DFT results

According to RPBE, diffusion of the pair of substitutional Ti and a vacancy on Si sites along the Σ11 (113)[1-10] symmetric tilt grain boundary in fluorite CoSi2 (remark: not checked against measurements) has a defect segregation energy, E<sub>seg</sub>, from the CoSi<sub>2</sub> bulk to the boundary (negative for attraction) of -2.46 eV.